{"compound": "PbMgCdSn2S5", "space_group": "Amm2, orthorhombic", "method": "DFT (PBEsol)", "remark": "doubtful: it includes the strain energy of another functional's geometry", "formation energy from the elements [eV atom⁻¹]": -0.71}
{"compound": "Tb3Ni2Bi2Sb", "space_group": "P63/mmc, hexagonal", "method": "DFT (PBE)", "formation energy from the elements [eV atom⁻¹]": -0.69}